Task: estimate the PBEsol result for Co4Ni4N (Pmm2, No. 25) (2 + 2 superlattice).
Answer: mean distance from Ni to its nearest neighbour 2.006 Å